Cd on Hf's site in monoclinic HfO2 [P21/c] (in its lowest form at each charge) was studied in HSE06 (remark: not checked against measurements), where its lowest principal value of the elastic dipole (positive if it expands the crystal) (charge -2, Fermi level at the valence band top) equals 6.3 eV, its middle principal value of the elastic dipole (positive if it expands the crystal) (charge -2, Fermi level at the valence band top) equals 9.5 eV and its highest principal value of the elastic dipole (positive if it expands the crystal) (charge -2, Fermi level at the valence band top) equals 16.8 eV.

Within r²SCAN+rVV10, Pd single atom on pristine 1H-phase MoS2 monolayer, free-standing (at its adsorption site) is found to have a Bader charge of Pd of 0.22 e, a Hirshfeld moment of Pd of 0.00 μB, a net spin moment of 0 μB, a shortest Pd-S distance of 2.32 Å and a shortest Pd-Mo distance of 2.80 Å.

An O atom (bonded to 1 In and 2 Ga; 3.28 Å from the defect) at interstitial H (charge +1; as a hydroxyl; nearest metals Ga at 2.4 Å, Ga at 2.6 Å, In at 2.7 Å, In at 2.8 Å and Ga at 2.9 Å) in amorphous InGaZnO4 cooled from the melt at 270 K/ps was studied in LAK on r²SCAN geometries (remark: such values missed their lab check; a learned potential made the glass), where its quadrupole coupling C_Q of ¹⁷O equals 5.24 MHz.

Al(CH3CH(CH2)CH3)(acac)* decomposition to Al(CH3CH(CH2)CH3)* + acac* over RhAl(110) (Al/Rh-terminated) (acac: acetylacetonate) was studied in harmonic transition-state theory on r²SCAN+rVV10//rev-vdW-DF2 (remark: the same calculation in rev-vdW-DF2 missed its lab check on barriers; no saddle was found on the path), where its log10 of the forward rate constant in s⁻¹ (200 °C) equals -0.5, its log10 of the forward rate constant in s⁻¹ (300 °C) equals 2.2, its log10 of the forward rate constant in s⁻¹ (400 °C) equals 4.0 and its log10 of the backward rate constant in s⁻¹ (300 °C, per site at unit coverages) equals 9.4.

The reaction Te (adatom) + Ge (top layer) → Te (top layer) + Ge (adatom) (incorporation of an adatom) on clean Si(001)-2×1, with its top layer of Ge (simulation cell of area 2.36 nm²) was studied in r²SCAN+rVV10 (remark: includes a rearrangement of the surface), where its Hirshfeld charge of the Te atom (in the top layer) equals 0.09 e.

Within r²SCAN+rVV10, the reaction SiMe3Cl → SiMe3* + Cl* (SiMe3Cl = chlorotrimethylsilane) on bare W(110) (1.13 nm² cell) is found to have a Bader charge of the reacting W atom at the transition state of 0.04 e, a Bader charge of the reacting Si atom at the transition state of 2.66 e and a Bader charge of the reacting Cl atom at the transition state of -0.75 e.

Within PBE0-D3(BJ)//ωB97X-D3(BJ), the gas-phase dissociation Hf(MeCp)(NMe2)2 → Hf(MeCp)(NMe2) + NMe2 (remark: not checked against measurements; a ground state's spin is unsure) is found to have a bond dissociation energy at 0 K of 3.89 eV.

An ordered monolayer of the phosphonic acid C4H11O3P (R-PO(OH)2 → RPO3H* + H*, R = butyl, H* on a surface anion) on bare wurtzite ZnO(10-10) (Γ = 2.98 molecules nm⁻², 1/cell) was studied in r²SCAN+rVV10 on rev-vdW-DF2 geometries (remark: this kind of calculation missed its lab check; such changes were mostly too negative), where its change in work function on coating (the step in the vacuum level, with no band bending) equals -0.43 eV.

Within r²SCAN-D4//ωB97X-D3(BJ), the electron-induced dipolar dissociation of gaseous CClBrI2 into I⁻ and CClBrI⁺ (remark: not checked against measurements) is found to have a thermochemical threshold energy at 0 K of 6.11 eV.

Within harmonic transition-state theory on RPBE//rev-vdW-DF2, the reaction Ti(N(CH3)2)2Cl2* + Al(CH3)2* → Ti(N(CH3)2)2Cl* + Al(CH3)2Cl* on Al-terminated Al3Ti(110) (remark: further bonds break past the saddle) is found to have a log10 of the forward rate constant in s⁻¹ (200 °C, per site at unit coverages) of 4.9, a log10 of the forward rate constant in s⁻¹ (300 °C, per site at unit coverages) of 6.2 and a log10 of the forward rate constant in s⁻¹ (400 °C, per site at unit coverages) of 7.1.

An O atom (bonded to C, and to Si of the surface) of intact adsorbed benzaldehyde on dried amorphous SiO2, with strained, exposed Si and 1.4 free OH per nm² (coverage 0.69 per nm²) was studied in HSE06 ΔSCF on r²SCAN+rVV10 geometries (remark: not checked against measurements; one small patch, and a learned potential made the glass; the surface is metastable, as it has a lower form; at best metastable, as a reacted form is lower), where its core-level O 1s binding-energy shift (relative to O bonded to C in gaseous benzaldehyde) equals 1.96 eV.

The (Va_Ga + Ge_Ga) complex in wurtzite GaN (charge +1, spin 3/2, about C1 symmetry, nucleus: Ga with 4 N at 1.93 to 1.94 Å, 1.93 Å from the atom with the most spin) was studied in PBEsol on HSE06 geometries (remark: the ground state is unsure), where its quadrupole coupling eQVzz/h of ⁶⁹Ga equals 9.43 MHz and its net spin on the atom (in its Voronoi cell) equals -0.001 electrons.

KIn4 [#139] (cell and coordinates from the r²SCAN meta-GGA) was studied in r²SCAN + SOC + Boltzmann transport with a constant relaxation time (remark: the same calculation in r2SCAN missed its lab check on Hall coefficients for a constant mean free path; the mean Hall coefficient's sign depends on the scattering that is assumed; so anisotropic that a polycrystal's value can lie far from the mean), where its ordinary weak-field Hall coefficient at 295 K (negative if electron-like) (field along a) equals -0.536 ×10⁻¹⁰ m³/C, its ordinary weak-field Hall coefficient at 295 K (negative if electron-like) (field along c) equals 0.965 ×10⁻¹⁰ m³/C and its ordinary weak-field Hall coefficient at 295 K (negative if electron-like) (averaged over directions) equals -0.036 ×10⁻¹⁰ m³/C.

O⁺ fragment ion production via e⁻ + TeO2F → TeOF + O⁺ + 2e⁻ in the gas phase was studied in B2GP-PLYP-D3(BJ)//ωB97X-D3(BJ) (remark: not checked against measurements), where its thermochemical threshold energy at 0 K equals 16.04 eV.

Within r²SCAN+rVV10, the reaction P-O + HCl → P-Cl + H-O of one molecule with one P-O bond in phosphosilicate glass with one P to eight Si (modelled as Si32P4O74) (at one 1.6 Å bond picked for a low transition state, with the attacked P bonded to 4 O, and the leaving O to 2 P at an angle of 133° to the bond, with the molecule beside it, before it reacts) (remark: the glass is a bond-switching model) is found to have a Bader charge of the attacked P of 3.78 e, a Bader charge of the leaving O of -1.57 e, a Bader charge of the molecule's Cl of -0.51 e and a Bader charge of the transferred H of 0.47 e.

Within LDA, Li-Si co-doped wurtzite AlN with 2.08% Li and 4.17% Si on the cation sites (relaxed lattice parameters and positions (zero stress), one Al45Si2LiN48 SQS, no configurational averaging) (remark: the same calculation in r2SCAN+rVV10 missed its lab check) is found to have an electromechanical coupling kt² of 8.2 %.

An In atom (bonded to 5 O; 3.73 Å from the defect) at interstitial H (charge -1; as a hydroxyl; nearest metals Ga at 2.2 Å, Zn at 2.2 Å, Ga at 2.5 Å, Zn at 2.6 Å and In at 3.1 Å) in amorphous In-Ga-Zn oxide (In:Ga:Zn = 4:2:3) was studied in r²SCAN (remark: such values missed their lab check, which had only other elements; a learned potential made the glass; metals trap two of the electrons, and in HSE06 such forms are almost never as stable as charge +1; includes a lasting rearrangement of the glass), where its quadrupole coupling C_Q of ¹¹⁵In equals 334 MHz and its field-gradient asymmetry η equals 0.74.

The reaction [C4H9N]H* + HfCl4 → [C4H9N]HfCl3* + HCl at a full inhibitor layer of butylamine (bound by BuNH2 → C4H10N* + ½ H2; 2.5 per nm²) on bare Ru(0001) (1.57 nm² cell, gas at 10 Pa) was studied in transition-state theory on r²SCAN+rVV10 (remark: not checked against measurements; from a constrained structure, not a true saddle; the products lie above the transition state; with estimated vibrations), where its log10 of the prefactor of the reaction from the adsorbed state in s⁻¹ (250 °C) equals 13.1 and its log10 of the rate constant of the reaction from the adsorbed state in s⁻¹ (250 °C) equals -3.2.

La4B4Cl5 [#12] (r²SCAN geometry, b < c < a setting) was studied in PBEsol + Boltzmann transport with a constant mean free path (remark: the same calculation in r2SCAN missed its lab check; may not be converged; so anisotropic that a polycrystal's value can lie far from the mean; numerically unsure, as it hardly conducts in one direction), where its ordinary weak-field Hall coefficient at 295 K (negative if electron-like) (averaged over directions) equals 157 ×10⁻¹⁰ m³/C.

An H atom (of a hydroxyl; nearest O at 0.969 and 2.45 Å; its O has Zn at 2.25 Å (which has 5 O), In at 2.33 Å (6 O), In at 2.48 Å (5 O)) at interstitial H (charge +1; as a hydroxyl; nearest metals Zn at 2.6 Å, In at 2.8 Å, Zn at 2.8 Å, In at 2.9 Å and Ga at 3.0 Å) in amorphous oxide with a metal composition of In:Ga:Zn = 5:1:3 was studied in HSE06 on r²SCAN geometries (remark: such values missed their lab check, which had only other elements; a learned potential made the glass; includes a lasting rearrangement of the glass), where its quadrupole coupling C_Q of ²H equals 0.299 MHz and its field-gradient asymmetry η equals 0.02.

Within ωB97M-V//r²SCAN+rVV10, the reaction HfBr2* + 2 F* → Hf vacancy + HfF2Br2(g) at a top Hf atom (originally bonded to already come out onto the surface, 6.3 Å from its site, and has 6 F) on fluorinated m-HfO2(-111), F areal density 18.3 × 10¹⁴ cm⁻² (reconstructed surface, 1.31 nm² cell) (remark: not checked against measurements; the surface has many rebuilt forms, and lower ones may exist; the surface is metastable, as it has a lower form) is found to have a desorption energy of the etch product of 3.10 eV.

a free-standing (110) film of 8 cation layers cut from polar orthorhombic (Pca21) ZrO2 (polar axis c, with 3 HF taken up on each face per 37 Å² cell) was studied in r²SCAN+rVV10 (remark: not checked against measurements), where its mean bond length in cation layer 1 (counted from the surface, mean of both faces) equals 2.115 Å, its mean bond length in cation layer 2 (counted from the surface, mean of both faces) equals 2.132 Å, its mean bond length in cation layer 3 (counted from the surface, mean of both faces) equals 2.146 Å and its mean bond length in cation layer 4 (counted from the surface, mean of both faces) equals 2.144 Å.

O interstitial in amorphous In-Zn-O (In:Zn = 1:2) (at a site where it rests at charge 0 as a peroxide ion, with O bonded to Zn at 1.97 Å, In at 2.09 Å, and O bonded to Zn at 2.06 Å, Zn at 2.12 Å, Zn at 2.18 Å) was studied in HISS (remark: a learned potential made the glass; not checked against measurements, and a related check on crystals missed; a single hole may be bound too weakly; one site in one model; a lower form of another sort isn't counted), where its effective correlation energy U equals -0.74 eV.

an antiparallel bilayer of MoSi2N4 in AbBcBbA BaAcAaB stacking (anion positions in capital letters, lowest atomic plane first) was studied in rev-vdW-DF2 (remark: not checked against measurements), where its interlayer shear mode of rigid layers equals 24.0 cm-1 and its interlayer breathing mode of rigid layers equals 34.2 cm-1.

MgIn [P4/mmm] (averaged over orientations, single crystal with fully diffuse surfaces) was studied in RPBE + a Boltzmann size-effect model (remark: not checked against measurements; its bulk resistivity comes from a calculation that missed its lab check), where its square-wire resistivity at 295 K (5 nm wide) equals 22.5 μΩ cm, its square-wire resistivity at 295 K (10 nm wide) equals 14.3 μΩ cm, its square-wire resistivity at 295 K (20 nm wide) equals 10.1 μΩ cm and its square-wire resistivity at 295 K (50 nm wide) equals 7.60 μΩ cm.

An In atom (bonded to 6 O; 3.20 Å from the defect) at interstitial H (charge -1; as H on metal; nearest metals Zn at 1.8 Å, In at 1.9 Å, Ga at 2.7 Å, In at 3.2 Å and Ga at 3.2 Å) in amorphous In-Ga-Zn oxide (In:Ga:Zn = 1:3:2) was studied in r²SCAN (remark: not checked against measurements; a learned potential made the glass; usually not the lowest form at this charge; without the cell's charged background, about 0.2 eV higher per unit of positive charge; with the core hole its sign may differ), where its initial-state In 1s binding-energy shift (relative to its element's mean in the defect-free film) equals 0.08 eV and its initial-state In 1s binding-energy shift (relative to the same atom without the defect) equals 0.23 eV.

N_O in amorphous In-Ga-Zn-O (In:Ga:Zn = 1:1:2) (in place of an O atom that had two Ga neighbors at 1.80 and 1.88 Å and one Zn neighbor at 1.96 Å) was studied in HISS (remark: a learned potential made the glass; not checked against measurements, and a related check on crystals missed; one site in one model), where its reaction energy of filling the O vacancy (negative if favourable) (from ½N2, charge 0 when empty and -1 when filled, Fermi level at the conduction band minimum) equals -1.07 eV and its reaction energy of filling the O vacancy (negative if favourable) (from ½N2, charge +2 when empty and -1 when filled, Fermi level at the conduction band minimum) equals -1.66 eV.

The reaction Mo(CO)6 → Mo(CO)5* + CO at a full inhibitor layer of methanethiol (bound by MeSH + OH* → CH3S* + H2O; 4.5 per nm²) on amorphous Al2O3 with 7.2 OH/nm² (surface cell area 1.11 nm², p = 10 Pa) was studied in transition-state theory on HSE06-D3(BJ)//r²SCAN+rVV10 (remark: not checked against measurements; from a constrained structure, not a true saddle; one patch of a glass that a learned potential made; the slab has a lower form; with estimated vibrations), where its log10 of the rate constant of the reaction from the adsorbed state in s⁻¹ (250 °C) equals -15.5.

hexagonal wurtzite Al0.75Sc0.25N with 8.33% anion-site P doping (fully relaxed, single Al36Sc12P4N44 SQS, single domain) was studied in PBEsol (remark: not checked against measurements), where its elastic constant C11 equals 291 GPa, its elastic constant C12 equals 146 GPa, its elastic constant C13 equals 110 GPa, its elastic constant C33 equals 223 GPa and its elastic constant C44 equals 90 GPa.

Pt2CuIn [#123] was studied in r²SCAN (remark: not checked against measurements), where its share of the projected density of states at the Fermi level (In s orbitals) equals 8 % and its share of the projected density of states at the Fermi level (In p orbitals) equals 19 %.

Within r²SCAN+rVV10, a 4-atom bismuth nucleus on the surface of monolayer MoS2 (most stable horizontal arrangement) (remark: the flat form isn't level) is found to have a shortest Bi-Bi distance within the cluster of 2.93 Å, a shortest distance to a surface S atom of 3.48 Å, a net Bader charge on the cluster of 0.27 e, a net Hirshfeld spin moment on the cluster of 0.1 μB and an adhesion energy against the free cluster frozen in this shape (positive if bound) of 0.83 eV.

Bi-doped rutile TiO2 with 2 Bi replacing Ti and 1 O vacancy per 16 formula units (lowest-energy configuration found, relaxed to zero stress, space group Cm, parent rutile axes with a ≤ b) was studied in PBEsol (remark: not checked against measurements; the rutile cell can't hold a distortion that may lower it; the cell is polar, so this may be a frozen ferroelectric's response; undoped rutile TiO2 comes out much too soft; includes local shifts around the defects), where its ionic polarization from formal charges equals 9.5 μC/cm².